Simulation summary

Se [P3_121], under biaxial strain of -2.25% in the (0001) plane, other dimensions fixed by r2SCAN+D3(BJ) (remark: doubtful: it relaxed to a cell whose proportions differ from the given one's by over 8%) -> E_strained − E_unstrained 3.288 meV atom⁻¹, average in-plane stress (tensile positive) -0.779 GPa
Ti2Zr2MoC5 (titanium zirconium molybdenum carbide) [R3m], (0001) biaxial strain, ε = -1.5% by MACE-MPA-0 (machine-learned potential) -> E_strained − E_unstrained 7.808 meV atom⁻¹, average in-plane stress (tensile positive) -7.413 GPa
Co2NiSi6 (cobalt nickel silicide) [P-3m1], (0001) biaxial strain, ε = -1.5% by PBEsol (remark: doubtful) -> E_strained − E_unstrained 6.253 meV atom⁻¹
MgCdZn3O5 (magnesium cadmium zinc oxide) [R3m], (10-10) biaxial strain, ε = -1.5% by PBE -> E_strained − E_unstrained 3.273 meV atom⁻¹, average in-plane stress (tensile positive) -2.592 GPa
Ta2N2PCl [Pc], (010) biaxial strain, ε = +1% by PET-MAD-S 1.6 (machine-learned potential) -> E_strained − E_unstrained 2.671 meV atom⁻¹, average in-plane stress (tensile positive) 2.863 GPa
intermetallic VMnFe4 [P-6m2], under biaxial strain of +3% in the (0001) plane, other dimensions fixed by MACE-MPA-0 (machine-learned potential) -> E_strained − E_unstrained 20.28 meV atom⁻¹, average in-plane stress (tensile positive) 8.616 GPa
antifluorite Li2O, (111) biaxial strain, ε = -0.8% by PBE -> E_strained − E_unstrained 0.585 meV atom⁻¹, average in-plane stress (tensile positive) -1.435 GPa
BiHfSrKO6 [F-43m], (001) biaxial strain, ε = +0.75% by PBEsol -> E_strained − E_unstrained 1.577 meV atom⁻¹, average in-plane stress (tensile positive) 2.589 GPa
SnSi6C7 [R3m], (0001) biaxial strain, ε = +1% by PET-OMat-S (machine-learned potential) -> E_strained − E_unstrained 3.308 meV atom⁻¹, average in-plane stress (tensile positive) 4.598 GPa
TiSTe, sheet, under an in-plane biaxial strain of +2% by r2SCAN -> E_strained − E_unstrained 7.163 meV atom⁻¹, mean in-plane 2D stress (positive = tensile) 1.531 N/m
MnCdSeTe [Cm], (001) biaxial strain, ε = -1% by SevenNet-l3i5 (machine-learned potential) -> E_strained − E_unstrained 1.147 meV atom⁻¹, average in-plane stress (tensile positive) -0.593 GPa
GeSi3 [R3m], -3% biaxial strain in the (0001) plane by GFN1-xTB (tight binding) -> E_strained − E_unstrained 23.38 meV atom⁻¹, average in-plane stress (tensile positive) -5.751 GPa